Simulation summary

We ran PBEsol on Ta2K4Sb2O11N [Pm, monoclinic] (dopants far apart) (remark: doubtful) and found that its energy change ΔE on forming the pair from isolated defects is -0.110 eV.
We ran PBE on Si7P [R-3m, rhombohedral] (near configuration) (remark: doubtful) and found that its energy change ΔE on forming the pair from isolated defects is 0.079 eV.
We ran LDA on Ga6In2Te2SbSe5 [Pm, monoclinic] (near configuration) (remark: doubtful: it includes the strain energy of another functional's geometry) and found that its energy change ΔE on forming the pair from isolated defects is 0.028 eV.
When Al8As2PN5 [P1, triclinic] (near configuration) is calculated with SCAN (remark: doubtful: it includes the strain energy of another functional's geometry), the energy change ΔE on forming the pair from isolated defects is -0.091 eV.
We ran PBEsol on InGe14Si3 [P3] (far pair) (remark: doubtful: the cell, or its vacuum, may be too small for this result) and found that its energy change ΔE on forming the pair from isolated defects is 0.118 eV.
When Hg10Ag2Cd3Te15 [C2, monoclinic] (intermediate pair) is calculated with PBEsol (remark: doubtful), the energy change ΔE on forming the pair from isolated defects is 0.086 eV.
We ran PBE on an isolated sheet of BC15 (intermediate pair) (remark: doubtful: it includes the strain energy of another functional's geometry) and found that its energy change ΔE on forming the pair from isolated defects is -0.004 eV.
We ran CHGNet 0.3.0 (machine-learned potential) on Si8Ge7S [Cm, monoclinic] (near configuration) and found that its energy change ΔE on forming the pair from isolated defects is -0.103 eV.
We ran PBE on Zn4Cd4Mg2TeS9 [Cm, monoclinic] (near configuration) (remark: doubtful: the cells may differ in a second way, such as a distortion that only some of them made, so their differences needn't come from the stated change) and found that its energy change ΔE on forming the pair from isolated defects is -0.942 eV.
When Ga9In2GeAs12 [P3m1, trigonal] (dopants far apart) is calculated with MACE-MPA-0 (machine-learned potential), the energy change ΔE on forming the pair from isolated defects is -0.074 eV.
We ran MACE-MPA-0+D3(BJ) (machine-learned potential) on Cd2Sc2In2O7N [Cm, monoclinic] (near configuration) and found that its energy change ΔE on forming the pair from isolated defects is -0.855 eV.
When Mg8O7N [P4/mmm] (far pair) is calculated with MACE-MPA-0+D3(BJ) (machine-learned potential), the energy change ΔE on forming the pair from isolated defects is 0.603 eV.
When Sr8H8Br7Cl [C2/m, monoclinic] (near configuration) is calculated with SevenNet-l3i5+D3(BJ) (machine-learned potential), the energy change ΔE on forming the pair from isolated defects is -0.009 eV.
When AlGe10Si [P1, triclinic] (intermediate pair) is calculated with optB88-vdW (remark: doubtful: it includes the strain energy of another functional's geometry), the energy change ΔE on forming the pair from isolated defects is 0.123 eV.
We ran SevenNet-l3i5+D3(BJ) (machine-learned potential) on SnAl7Se6S2 [P3m1, trigonal] (near configuration) and found that its energy change ΔE on forming the pair from isolated defects is 0.754 eV.
We ran LDA on In3Sc6Y6Si2N13 [P1, triclinic] (dopants far apart) (remark: doubtful: it includes the strain energy of another functional's geometry) and found that its energy change ΔE on forming the pair from isolated defects is -0.779 eV.